crystal  theory  valence offset (film less substrate) [eV]  conduction offset (film less substrate) [eV]
K3P(0001) [P6_3/mmc] on top of SrIn2O4(100) [Pnma]  r2SCAN+rVV10 with HSE06 band edges  2.14  -0.47